First-principles data

We ran r²SCAN on Ba3LaRh2O9 [P-3m1] and found that its electrons per atom (filled shells, Ba 5p) is 5.9, its band centre from the Fermi level (filled shells, Ba 5p) is -11.80 eV, its electrons per atom (filled shells, La 5d) is 1.4, its band centre from the Fermi level (filled shells, La 5d) is -3.48 eV, its electrons per atom (filled shells, La 4f) is 0.3 and its band centre from the Fermi level (filled shells, La 4f) is -2.53 eV.
We ran r²SCAN on hafnium zirconium phosphide (Hf2ZrP2) [No. 127] and found that its states at Fermi level with spin-orbit coupling is 0.35 per eV per atom and its cohesive energy with spin-orbit coupling is 6.10 eV/atom.